DFT results

(001) CaSe4Tb2 surface (space group Pnma); r2SCAN+rVV10 (remark: 4f levels left out); semilocal ionisation energy: 5.65 eV; semilocal electron affinity: 4.20 eV
AlC2GeMn4 (space group P-6m2); r2SCAN+rVV10; energy of formation: -0.15 eV per atom
(302) Pt3Sn2 surface (space group Pnma); r2SCAN; surface energy: 1.02 J/m²
YNi2Si (space group Pnma), (211) surface, no spin; PBEsol; work function: 3.89 eV
B4Er2Ni5 (space group C2/m); r2SCAN (remark: 4f levels left out); computed band gap: 0.00 eV
Fe4Ni5 (space group I4/mmm), neutral Va_{Fe} center, at the Fe-rich extreme; r2SCAN; defect formation energy: 1.54 eV
TlSb (space group C2/m), (401) surface; RPBE; surface energy: 0.04 J/m²
InPdTh (space group P-62m); r2SCAN; bulk modulus: 107 GPa
CoMgO3 (space group Cmcm); r2SCAN; net moment: 0.20 μB per atom
Mo2O4Sr (space group I4_1/amd); r2SCAN+U; energy of a vacancy of O in a face: 5.04 eV
(10-11) WC-type HfS surface (space group P-6m2); r2SCAN (remark: on the Hf side of (10−11), next to Hf); barrier to splitting gaseous CH4 in r2SCAN: 0.02 eV; barrier to splitting adsorbed CH4 in r2SCAN: 0.30 eV; transition-state energy for splitting CH4 in r2SCAN: 0.02 eV; energy of CH4's fragments side by side in r2SCAN: -2.42 eV
AlBr24Cl12Cs12Pb11 (space group Cm); HSEsol; volume: 36.0 Å³ per atom
AgIn2AlAs2Te2 (space group P-4m2); r2SCAN+rVV10; net moment: 0.00 μB per atom
BaCaTi2O6 (space group Amm2); HSE06; computed band gap: 3.78 eV
(201) AlCu2La2 surface (space group P4/mbm); r2SCAN+rVV10; work function: 3.35 eV
rankinite (Ca3O7Si2), Tl_{Ca} center; r2SCAN, against HSE06's band edges; defect's donor level, below the conduction-band bottom: 3.70 eV; defect's acceptor level, above the valence-band top: 2.47 eV; defect's deepest level, from the nearer band edge: 2.47 eV
(331) LiPbPd6 surface (space group Fm-3m); r2SCAN; surface energy: 1.33 J/m²
Zr2TiN (space group P63/mmc), (20-21) surface; r2SCAN; surface energy: 1.73 J/m²
6H-perovskite Ba3MgO9Sb2; DD-r2SCANH with spin-orbit coupling; excess of the least direct gap over the band gap by DD-r2SCANH: 0.00 eV
BaGdKMo3O12 (space group C2); r2SCAN; computed band gap: 4.02 eV
Y4CS3 (space group I4/mmm); r2SCAN; shear modulus: 70 GPa; Young's modulus: 170 GPa
Cu2LiRh (space group Cmmm); r2SCAN; elongation of the equilibrium shape: 1.02; flatness of the equilibrium shape: 1.1; share of the equilibrium shape on its main form of face: 34 %; mean surface energy of the equilibrium shape: 1.529 J/m²; formation energy of a 5 nm particle: 0.071 eV per atom; sphericity of the equilibrium shape: 0.94
AsCuTe (space group C2/m); r2SCAN+rVV10; density: 5.98 g/cm³; energy above competing phases: 95 meV/atom; cohesive energy: 3.18 eV/atom; states at Fermi level: 0.19 per eV per atom
GeO3Sr (space group Pm-3m), vanadium dopant on a Ge site; the study of a defect (r2SCAN, against HSE06's band edges, with one trapped carrier's self-interaction removed); defect's formation energy in mid-gap, under the growth that favours it: -0.91 eV
Fe6Co (space group R-3m); r2SCAN; net moment: 2.50 μB per atom
(0001) AlN3Ti2V2 surface (space group P6_3/mmc); the study of adsorption in HSE06 (starting from r2SCAN's structures); adsorption energy of Cl by HSE06: -2.73 eV
Ca2GdO3 (space group P-3m1); HSE06 (remark: the magnetic order is undecided); largest atomic moment: 7.00 μB; magnetisation: 0.00 T; lead of parallel spins over the best other order: -28 meV per magnetic atom
Mg3O4Zn (space group Pm-3m), neutral Va_{O} center; r2SCAN; change of the net moment by a vacancy: 0.00 μB
CsO8SmW2 (space group C2/c); r2SCAN; shear modulus: 47 GPa; Young's modulus: 121 GPa
BiOSc2 (space group P4/nmm); r2SCAN+rVV10; largest atomic moment: 0.64 μB; magnetisation: 0.14 T; size of the spin polarisation at Fermi level: 76 %; lead of parallel spins over the best other order: 7 meV per magnetic atom
Pd5AlTe (space group P4/mmm); r2SCAN; net moment: 0.00 μB per atom
(10-2) Pd5Se4 surface (space group P2_1/c); RPBE; adsorption energy of O by RPBE: 1.83 eV; adsorption energy of C by RPBE: 3.67 eV; adsorption energy of C less that of O by RPBE: 1.839 eV